crystal & symmetry & method & remark & net magnetic moment μ [μB per atom] \\
\hline
rubidium indium molybdate (RbInMo2O8) & No. 164 & DFT-r2SCAN & - & 0.0 \\
Fe8Ga & No. 148 & DFT-r2SCAN & - & 2.3 \\
YAl3N4 & No. 8 & DFT-r2SCAN & - & 0.0 \\
CaMnSe2 & No. 156 & r2SCAN+rVV10 & - & 0.0 \\
Bi2MnScO6 & No. 15 & DFT-HSE06 & - & 0.0 \\
YNiAl2 & No. 63 & DFT-r2SCAN & - & 0.0 \\
Th4Ni2C5 & No. 47 & DFT-r2SCAN & - & 0.0 \\
tristrontium aluminate (Sr3Al2O6) & No. 14 & DFT-r2SCAN & - & 0.0 \\
Nb5Ga3 & No. 140 & DFT-PBEsol & - & 0.0 \\
ScIrO4 & P2/c & DFT-r2SCAN & - & 0.0 \\
AgNiCo3O8 & R-3m & DFT-r2SCAN & the magnetic order is undecided & 0.2 \\
LuV2O6 & No. 12 & DFT-HSE06 & - & 0.0 \\
ScFe2Si2 & No. 139 & DFT-r2SCAN & - & 1.0 \\
Ba5Ru2O10 & No. 194 & DFT-r2SCAN & - & 0.0 \\
CaV3O5 & No. 63 & DFT-HSE06 & - & 0.0 \\
CsNaB10O14(OH)4 & No. 7 & DFT-r2SCAN & - & 0.0 \\
Li4Fe3GaO8 & No. 166 & DFT-r2SCAN & - & 0.0 \\
ScSbTe3 & No. 62 & r2SCAN+D4 & - & 0.0 \\
MnNiAs & No. 62 & DFT-r2SCAN & - & 1.3 \\
CsPr(TeO3)2 & No. 164 & r2SCAN+rVV10 & 4f moments left out & 0.0 \\
TaCo3 & No. 166 & DFT-r2SCAN & - & 0.5 \\
Sr3SnCl8 & No. 139 & r2SCAN+rVV10 & - & 0.0 \\
AgInTeSe & No. 9 & r2SCAN+rVV10 & - & 0.0 \\
BaRu2O6 & No. 162 & DFT-r2SCAN & - & 0.0 \\
CuMoO4-III & P-1 & r2SCAN+U & - & 0.0 \\
Cu2Al2Te3S & No. 5 & DFT-r2SCAN & - & 0.0 \\
Pu3Co & No. 63 & DFT-r2SCAN & - & 0.0 \\
Ge(SeO3)2 & No. 14 & DFT-r2SCAN & - & 0.0 \\
Gd3CuO6 & No. 148 & r2SCAN+U & the magnetic order is undecided & 1.9 \\
GeSiTe3 & No. 162 & r2SCAN+rVV10 & - & 0.0 \\
Tl4Sn & No. 166 & r2SCAN+rVV10 & - & 0.0 \\
hexagonal potassium antimonide & - & r2SCAN+rVV10 & - & 0.0 \\